Simulation summary

Formula; Case; Method; Remark; Result
InGaZnO4 (amorphous); "O atom (neighbours Ga at 1.83 Å (which has 4 O), Ga at 1.88 Å (4 O), Zn at 1.97 Å (4 O); 2.42 Å from the defect) at interstitial H (charge 0; as H on metal; nearest metals Zn at 1.7 Å, Zn at 2.7 Å, Zn at 2.8 Å, Ga at 2.9 Å and Zn at 3.0 Å)"; LAK on r2SCAN geometries; "a learned potential made the glass; this form is never the stable one in HSE06"; "integrated s spin density within the atom's PAW sphere 0.008 electrons; p-orbital spin population in the atom's PAW sphere 0.083 electrons"
Si(nPr)(OMe)3 adsorbed on amorphous SiO2 with 2.1 OSiMe3 and 2.1 OH per nm²; molecular adsorption, coverage 0.69 nm⁻²; r2SCAN+rVV10; "not checked against measurements; one small patch, and a learned potential made the glass; the surface is metastable, as it has a lower form"; E_ads (negative for stable adsorption) -0.85 eV
decomposition of surface-bound SiHF2 to surface-bound SiHF and fluorine adatom on Ru(0001); -; rev-vdW-DF2; "this method missed its lab check; further bonds break past the saddle"; Ea from the adsorbed reactant 1.12 eV
free-standing (010) slab of monoclinic (P21/c) HfO2 with 6 cation layers; per face and per 26 Å² cell: 1 O exchanged, each for 2 F; r2SCAN on r2SCAN+rVV10 geometries; not checked against measurements; "γ_surf (mean of both faces, relative to the crystal and free HF and H2O at 0 K) 0.25 J/m2; E − E_ref (ref.: bulk monoclinic P21/c with isolated HF and H2O at 0 K) 69.2 meV per cation; surface reaction energy for HF on the bare film, per O swapped for 2 F with H2O eliminated (negative if downhill) -2.156 eV; absolute electrostatic potential energy difference between the vacuum regions on either side of the slab 0.00 eV"